{"compound": "amorphous Si3N4 with surface densities of 4.3 NH2 and 4.3 NH per nm²", "system": "dicarbonyl(methylcyclopentadienyl)(nitrosyl)molybdenum adsorbed on a full inhibitor layer of acetic acid (bound by AcOH + NH2* → C2H3O2* + NH3; 4.3 per nm²), 1.16 nm² cell, gas at 10 Pa", "method": "transition-state theory on rev-vdW-DF2//r2SCAN+rVV10", "remark": "not checked against measurements; one patch of a glass that a learned potential made; the slab has a lower form; with estimated vibrations", "lg θeq for molecular adsorption at 250 °C, with no reactions considered": -7.6}
{"compound": "gas-phase dissociative ionization e⁻ + Mg(NH2)(NEt2) → Mg(NEt2) + NH2⁺ + 2 e⁻", "method": "PBE0-D3(BJ)//ωB97X-D3(BJ)", "remark": "not checked against measurements", "thermochemical onset at 0 K [eV]": 14.52}
{"compound": "interstitial C near the interface of SiO2 on the polar faces of 4H-SiC", "system": "0.6 Å into the amorphous SiO2 from interface 2, the C face, (000-1), of 4H-SiC against SiO2, bonded to 1 C + 2 O at charge +2, bonded to 1 C + 1 H + 1 O + 1 Si at charge -2", "method": "HSE06 hybrid DFT", "remark": "one site in one model; includes a wider rearrangement of the stack; this method missed its lab check", "(+2/0) charge transition level above the VBM of 4H-SiC [eV]": 0.47, "EC − ε(+2/0) of 4H-SiC [eV]": 2.67, "Fermi level above the amorphous SiO2 VBM at which charge states +2 and 0 have equal formation energy [eV]": 2.79, "energy from the +2/0 transition level up to the amorphous SiO2 CBM [eV]": 4.68}
{"compound": "clean Pt(111)", "system": "one impact of a neutral 6.8 eV Xe atom, incident at 45° from the normal, on a line that passes 1.40 Å from Pt at the top and 1.12 Å from Pt at the top, slab at 0 K, depths below the host's highest atom, negative above it", "method": "r2SCAN molecular dynamics", "remark": "one trajectory, not a mean", "increase in potential energy at t = 1.3 fs [eV]": -0.06, "increase in potential energy at t = 24 fs [eV]": -0.10, "increase in potential energy at t = 44.4 fs [eV]": -0.11, "increase in potential energy at t = 64.8 fs [eV]": 0.02, "increase in potential energy at t = 85.7 fs [eV]": 0.51, "increase in potential energy at t = 107.9 fs [eV]": 1.67}
{"compound": "polar orthorhombic (Pca21) HfO2 with Sr on 3.12% of the cation sites and compensating vacancies on 1.56% of the O sites", "system": "(111) film at +3% biaxial strain, one quasi-random Hf31SrO63 cell", "method": "GGA-PBEsol", "remark": "not checked against measurements", "a-axis lattice constant [Å]": 5.309, "lattice constant b [Å]": 5.087, "lattice parameter c [Å]": 5.112}
{"compound": "methyl-terminated amorphous SiO2 with residual OH (2.8 Si-CH3 and 1.4 OH per nm²), a model of SiOCH", "system": "trimethoxy(phenyl)silane adsorbed, 1.45 nm² cell", "method": "transition-state theory on ωB97M-V//r2SCAN+rVV10", "remark": "not checked against measurements; one patch of a glass that a learned potential made; the slab may have a lower form", "Arrhenius E_des for intact molecular desorption at 250 °C [eV]": 1.11, "log10 of the rate constant for non-dissociative desorption in s⁻¹ at 150 °C": 6.4, "log10 of the rate constant for non-dissociative desorption in s⁻¹ at 250 °C": 9.0, "log10 of the rate constant for non-dissociative desorption in s⁻¹ at 350 °C": 10.7, "log10 of the rate constant for non-dissociative desorption in s⁻¹ at 450 °C": 11.9}
{"compound": "gaseous OsI", "system": "name: osmium monoiodide", "method": "ωB97X-D3(BJ)", "ZPE correction [eV]": 0.015, "ω_harm [cm⁻¹]": 235}
{"compound": "C segregated at the fcc Ir Σ5 (310)[001] symmetric tilt GB", "system": "interstitial, 1.07 solute atoms per nm²", "method": "PBEsol+SOC + Landauer transport", "remark": "the same calculation in r2SCAN missed its lab check on pure metals' clean boundaries; may not be converged", "RA_doped − RA_clean [fΩ m²]": -0.019, "Sharvin-corrected specific resistance [fΩ m²]": 0.807, "mean probability of electron backscattering at the interface [%]": 61.2, "specific Landauer conductance (per unit area) [×10¹⁵ S/m²]": 0.7582}
{"compound": "the gas-phase reaction MoOF4 + Si(OH)(OSiH3)3 → Mo(OSi(OSiH3)3)(OH)F4", "system": "second reactant: a molecular model of a lone silanol; surface modeled: silica", "method": "ωB97M-V//ωB97X-D3(BJ)", "remark": "not checked against measurements", "ΔH_rxn at 298 K [kJ/mol]": 15.7, "Gibbs free energy of the products relative to the reactants at 100 °C and 1 bar [kJ/mol]": 91.6, "Gibbs free energy of the products relative to the reactants at 200 °C and 1 bar [kJ/mol]": 112.1, "Gibbs free energy of the products relative to the reactants at 300 °C and 1 bar [kJ/mol]": 132.3, "Gibbs free energy of the products relative to the reactants at 400 °C and 1 bar [kJ/mol]": 152.4}
{"compound": "InGaZnO4 (R3m) with Ge on 11.1% of the Ga sites (1.4×10²¹ cm⁻³)", "system": "crystal with Ga and Zn in separate layers, periodic array of neutral dopants, at the undoped r2SCAN lattice, no spin-orbit coupling", "method": "TASK on r2SCAN geometries", "remark": "not checked against measurements", "cell volume times rms matrix element of the dopant potential between conduction states separated by 0.73 Å⁻¹ and lying 1.51 eV from the band edge [eV Å³]": 67}
{"compound": "reaction of [In(H2O)6]³⁺ with C6H5O⁻ in water to give [In(C6H5O)(H2O)5]²⁺ and H2O", "system": "ligand, in any protonation state: phenolate", "method": "LC-ωPBE-D3(BJ)/SMD//B3LYP-D4 with no outer waters", "remark": "the same calculation in ωB97M-V/SMD missed its lab check; the method's mean absolute error on like measurements is 8.8 log units", "base-10 logarithm of the binding constant K at 25 °C": 15.4}
{"compound": "amorphous phase of In-Ga-Zn-O with 3:2:1 cation stoichiometry", "system": "O atom (bonded to 3 In and 1 Ga; 3.33 Å from the defect) at an O vacancy holding one H (charge +1; as H on metal; the missing O was bonded to 3 In and 1 Ga; nearest metals In at 1.9 Å, In at 2.2 Å, In at 2.6 Å, Ga at 2.7 Å and In at 3.8 Å)", "method": "HSE06 on r2SCAN geometries", "remark": "such values missed their lab check; a learned potential made the glass", "¹⁷O NMR quadrupolar coupling parameter C_Q [MHz]": 2.00}
{"compound": "single gas-phase pair of neutral Sc and Zn atoms", "system": "lowest electronic state found, spin-unrestricted", "method": "scalar-relativistic Hartree-Fock", "remark": "unlike r2SCAN's", "excess of α over β electrons at an interatomic distance of 0.45 Å": 1, "excess of α over β electrons at an interatomic distance of 2.6 Å": 1}
{"compound": "the reactant complex of the gas-phase abstraction Ir(acac)(CO)2 + CH3 → Ir(CH3C(O)CHC(CH2)O)(CO)2 + CH4", "system": "doublet; acac: acetylacetonate", "method": "ωB97X-D3(BJ)", "molar entropy at 298 K and 1 bar referenced to the isolated reactants [J/(mol K)]": -78.6, "Hirshfeld fragment charge (first reactant) [e]": 0.01, "Nα − Nβ on the first reactant fragment": 0.03}
{"compound": "interstitial H near the interface of GeO2 on Ge(001)", "system": "1.7 Å into the amorphous GeO2 from interface 1, bonded to 1 O at charge +1, bonded to 1 H at charge -1", "method": "r2SCAN meta-GGA", "remark": "one site in one model; its rebonding leaves an atom further out short of a bond; the defect moves or rebonds away from this site; the H stays a proton, with its electrons on the stack's own atoms; its depth differs with its charge; the same calculation in HSE06 missed its lab check", "effective correlation energy U_eff at charge state 0 [eV]": -0.55}
{"compound": "O-site N in amorphous Ga-Zn mixed oxide ([Ga]:[Zn] = 5:1)", "system": "at an O site originally bonded to Ga at 1.82 Å, Ga at 1.84 Å, Ga at 1.95 Å", "method": "r2SCAN meta-GGA", "remark": "a learned potential made the glass; not checked against measurements, and a related check on crystals missed; the RPA puts such levels lower in energy; one site in one model; may include the glass's own relaxation; includes a lasting rearrangement of the glass", "E_CBM - E(1+/1−) [eV]": 0.52}
{"compound": "half-reaction [AuCl2(H2O)2]⁺(aq) + 2 e⁻ → [AuCl2]⁻(aq) + 2 H2O", "method": "ωB97M-V/SMD//B3LYP-D4 with 12 explicit outer waters", "remark": "the method's mean absolute error on like measurements is 0.19 V", "standard reduction potential E° versus the standard hydrogen electrode [V]": 1.39}
{"compound": "HfCuSi2", "space_group": "P4/nmm", "system": "r2SCAN structure", "method": "r2SCAN meta-GGA", "G/A (ballistic) across (001) [×10¹⁵ S/m²]": 0.406, "G/A (ballistic) across (100) [×10¹⁵ S/m²]": 0.564, "G/A (ballistic) across (110) [×10¹⁵ S/m²]": 0.520, "G/A (ballistic) across (101) [×10¹⁵ S/m²]": 0.553, "G/A (ballistic) across (111) [×10¹⁵ S/m²]": 0.521}
{"compound": "gaseous RhCp(SMe2)⁺", "system": "doublet, cation of: (cyclopentadienyl)(dimethyl sulfide)rhodium", "method": "ωB97X-D3(BJ)", "shortest Rh–C bond length (central atom to ligand) [Å]": 2.132, "longest center-to-ligand Rh–C distance [Å]": 2.241, "Rh–S interatomic distance [Å]": 2.328, "Cp(centroid)–Rh–S angle [°]": 131}
{"compound": "SiMe3Cl adsorbed on Si(110), with one H on each top Si atom", "system": "coverage 0.80 per nm², intact", "method": "r2SCAN+rVV10", "substrate deformation energy E_def,sub [eV]": 0.00, "E(adsorbate in adsorbed geometry) − E(relaxed free adsorbate) [eV]": 0.00, "E_int between the deformed adsorbate and surface [eV]": -0.30, "nonlocal vdW term of the adsorption energy [eV]": -0.23}
{"compound": "gas-phase reaction YH3 → YH2 + H", "method": "a collision-limit estimate on r2SCAN-D4//PBE0-D3(BJ)", "remark": "not checked against measurements", "upper limit of log10 k∞ (k∞ in s⁻¹) at 200 °C": -15.6, "upper limit of log10 k∞ (k∞ in s⁻¹) at 300 °C": -10.1, "upper limit of log10 k∞ (k∞ in s⁻¹) at 400 °C": -6.2}
{"compound": "clean CoSi2(111) terminated by a Si-Co-Si trilayer", "system": "reaction MoO2Cl2 → MoOCl2* + O*, 1.10 nm² cell, gas at 10 Pa", "method": "transition-state theory on optB88-vdW//r2SCAN+rVV10", "remark": "r2SCAN+rVV10 missed its lab check on sticking probabilities; a higher saddle may lie on the way; other bonds change too; the adsorbed molecule has a nearly broken bond; with estimated vibrations", "decadic logarithm of the rate coefficient in s⁻¹ for reaction out of the adsorbed state at 250 °C": 5.4}
{"compound": "Y-doped wurtzite GaN with Y on 33.3% of cation sites", "system": "(0001) film at +2% biaxial strain, one quasi-random Ga32Y16N48 cell", "method": "r2SCAN meta-GGA", "remark": "not checked against measurements", "a-axis lattice constant [Å]": 3.473, "lattice parameter c [Å]": 5.204}
{"compound": "amorphous Ga2O3", "system": "O atom (bonded to 3 Ga; 3.12 Å from the defect) at an O vacancy holding one H (charge -1; as H on metal; the missing O was bonded to 4 Ga; nearest metals Ga at 1.9 Å, Ga at 2.1 Å, Ga at 2.2 Å, Ga at 2.3 Å and Ga at 3.2 Å)", "method": "r2SCAN meta-GGA", "remark": "not checked against measurements; a learned potential made the glass; metals trap two of the electrons, and in HSE06 such forms are almost never as stable as charge +1; without the cell's charged background, about 0.2 eV higher per unit of positive charge; with the core hole its sign may differ", "initial-state O 1s core-level shift (CLS) from the mean O binding energy in the defect-free film [eV]": 0.20, "initial-state O 1s core-level binding energy shift relative to the same atom in the defect-free structure [eV]": -0.05}
{"compound": "gaseous ReO3⁺", "system": "singlet, cation of: rhenium trioxide", "method": "ωB97X-D3(BJ)", "Re Hirshfeld charge [e]": 1.35, "Hirshfeld charge per O atom [e]": -0.12}
{"compound": "hexagonal Ru", "space_group": "P63/mmc", "system": "silver impurity atom on the (0001) facet, unreconstructed, with the B step (close-packed, with a triangular microfacet), on the vicinal (01-19) surface with terraces 10.5 Å wide on average, between A and B steps in turn, one Ag per 8.1 Å of step", "method": "r2SCAN+rVV10 on rescaled PBEsol geometries", "remark": "not checked against measurements", "step binding energy (most stable step site vs. most stable terrace site, positive if the step is favored) [eV]": 0.27, "shift in step-edge energy per unit length for terrace-to-step transfer of silver [meV/Å]": -33, "log10 of the step-to-terrace site occupancy ratio (most stable site of each, dilute Boltzmann estimate at 25 °C)": 4.5, "log10 of the step-to-terrace site occupancy ratio (most stable site of each, dilute Boltzmann estimate at 200 °C)": 2.9, "log10 of the step-to-terrace site occupancy ratio (most stable site of each, dilute Boltzmann estimate at 400 °C)": 2.0}
{"compound": "Gd-doped wurtzite AlN with Gd on 8.33% of cation sites", "system": "(0001) film at -1% biaxial strain, one quasi-random Al44Gd4N48 cell, single domain", "method": "r2SCAN meta-GGA", "remark": "not checked against measurements", "e33 [C/m²]": 1.37, "e31 [C/m²]": -0.66, "e15 [C/m²]": -0.41, "e31,eff of a substrate-clamped thin film [C/m²]": -1.11}
{"compound": "hydroxylated monoclinic HfO2(001), with 7.6 bridging OH per nm², after adsorbing 0.9 HF per nm²", "system": "1.05 nm² cell", "method": "HSE06//r2SCAN+rVV10", "vacuum level offset between the modified and unmodified surfaces (modified minus unmodified), referenced to the bulk-like region of the slab [eV]": -0.29}
{"compound": "Cu2O", "space_group": "Pn-3m", "system": "N on O's site, in its lowest form at each charge", "method": "HSE06 hybrid DFT", "remark": "the supercell may bias an open shell's anisotropy; not checked against measurements", "lowest principal value of the defect elastic dipole, q = +1, Fermi energy at the valence-band maximum (expansion positive) [eV]": -1.9, "second-largest principal value of the elastic dipole tensor Pij at q = +1 with the Fermi level at the valence band edge (positive sign for expansion) [eV]": -1.8, "highest elastic dipole principal value for the defect with charge +1, Fermi level at the top of the valence band (expansion positive) [eV]": 0.4}
{"compound": "tetragonal Al3Ru2", "space_group": "I4/mmm", "system": "vacancies created by randomly removing Al atoms, 6.0 per 100 lattice sites, or 10% of the Al sites", "method": "GGA-PBEsol", "typical Ru–Ru nearest-neighbor distance [Å]": 2.95, "typical interatomic distance from ruthenium to the closest aluminum atom [Å]": 2.49, "typical Al–Al nearest-neighbor distance [Å]": 2.67}
{"compound": "additional molybdenum atom in an amorphous SiBCN matrix containing 8% hydrogen", "system": "charge +4, Fermi level at mid-gap, mean over cells' lowest sites", "method": "r2SCAN+rVV10 on r2SCAN geometries", "remark": "not checked against measurements; the glass is a bond-switching model; the guest binds to a flaw of the glass in some cells; the glass settled further in some cells", "formation energy with μ_Mo = E(bulk Mo) [eV]": 5.70, "solution energy relative to an isolated Mo atom [eV]": -0.29}
{"compound": "gaseous WOCl3⁻", "system": "triplet, anion of: trichlorooxotungsten", "method": "PBE0-D3(BJ)//ωB97X-D3(BJ)", "remark": "the singlet is spin-contaminated, so the true gap is probably about twice this", "ΔE_elec(singlet − triplet) [eV]": 0.27}